Computed values

- Li4CoF7 (space group Imm2): r²SCAN+U shifted to the HSE06 gap E_onset (direct absorption, α = 10/μm) 5.07 eV, linear absorption coefficient (direct transitions, 589 nm) 0.00 per μm, ideal solar conversion efficiency of a 0.5 micron thick PV cell without phonon-assisted absorption 0.0 %